DFT results

a search for hops corrected in HSE06 (with a learned potential, which alone relaxed some or all structures) gives Na₂HfS₃ (C2/m, monoclinic) (ion: Na, by: vacancy, directions: 1) a HSE06 hybrid-functional diffusion barrier of sodium vacancies along the easiest route of 0.75 eV. r²SCAN+U, by a search for non-collinear orders gives TiV₂O₄ (Fd-3m, cubic) a net magnetisation with non-collinear spins allowed of 0.00 μB per formula unit.